DFT results

| formula | symmetry | case | method | remark | result | expt. |
|---|---|---|---|---|---|---|
| CuLaPd | P-62m | - | PET-OMat-S (machine-learned potential) | - | average volume per atom 21.1 Å³ per atom | - |
| tetragonal Ag2 F8 Mg1 | I422 | lattice fixed to that of MgCu$_2$F$_8$ | DFT-PBEsol | - | theoretical direct gap E$_g$,dir 0.986 eV | - |
| trigonal S4 Se6 Sn4 Zr1 | P3m1 | - | DFT (LDA) | - | electron effective mass 0.41 m_e | - |
| hexagonal S8 Ti7 Zr1 | P$\bar{6}$m2 | - | DFT-PBEsol | - | E$_{form}$ -1.66 eV atom⁻¹ | - |
| monoclinic Ge2 S3 Se1 | Cm | - | GLLB-SC | - | theoretical band-gap energy 3.07 eV | - |
| hexagonal Bi2 Ca1 Hf1 O6 | P$\bar{6}$m2 | - | WC | - | theoretical band-gap energy 0.73 eV | - |
| trigonal Cd2 P2 Ra1 | P$\bar{3}$m1 | - | TM | - | harmonic mean of the directional hole effective masses 0.170 m_e | - |
| tetragonal Ac1 In1 O1 S2 | P4/nmm | - | MACE-MPA-0 (machine-learned potential) | - | E$_{form}$ -1.88 eV atom⁻¹ | - |
| Y2ScIrAl3Sn2 | Amm2 | on the lattice of Y2ScIrGa3Sn2 | r²SCAN+D3(BJ) | - | DOS near E$_F$ (about ±0.2 eV) 0.263 states/eV per atom | - |
| trigonal Cr1 Mn1 O6 Ti1 | P312 | - | DFT-r2SCAN | not the ground state | a 4.810 Å; lattice constant c 4.309 Å; density 4.823 g/cc | - |
| trigonal zinc sulfide (ZnS) | P3m1 | (10$\bar{1}$0) plane strained biaxially by -2% | DFT-PBEsol | - | electron effective mass 0.17 m_e | unstrained ZnS (hexagonal (C6v)): electron mass = 0.28 m_e (single crystal) |
| rhombohedral Mg3 Pt2 Sn2 | R$\bar{3}$m | - | PET-OMat-S (machine-learned potential) | - | E$_{form}$ -0.55 eV atom⁻¹ | - |
| rhombohedral Mg2 S3 Te2 Zn3 | R3m | - | DFT-PBEsol | - | harmonic mean of the directional hole effective masses 0.291 m_e | - |
| CoP2 | Pa-3 | - | PET-OMat-S (machine-learned potential) | - | average volume per atom 13.3 Å³ per atom | - |
| trigonal Mo1 O6 V2 | P$\bar{3}$1m | (0001) plane strained biaxially by +1.2% | DFT-r2SCAN | - | magnetic moment 0.44 μ_B/atom | - |
| rhombohedral Hf1 O6 Si1 Sn2 | R3 | - | r²SCAN+rVV10 | - | harmonic mean of the directional hole effective masses 0.460 m_e | - |